- Na2Al2Si3O10 in P-1, F on O's site: r2SCAN, against HSE06's band edges dopant donor ionization energy E_C − E_D 0.57 eV, acceptor ionization energy 6.22 eV, ionisation energy of the defect's deepest level with respect to the closer band edge 0.57 eV